| compound | method | remark | standard deviation over samples of the activation energy of the defect's diffusivity (charge +2, 100 to 400 °C) [eV] |
|---|---|---|---|
| oxygen vacancy in amorphous mixed Ga–Zn oxide, metal ratio Ga:Zn = 1:5 | DD-PBE0 + transition-state theory with r2SCAN prefactors | a learned potential made the glass; not checked against measurements | 0.13 |